First-principles data

Fm-3m Au(100) on R-3m CuAlO2(01-12) by r2SCAN+rVV10 with HSE06 band edges (remark: this method failed a lab check: a barrier's change between two metals on one substrate) -> electron injection barrier 2.00 eV, hole injection barrier 1.50 eV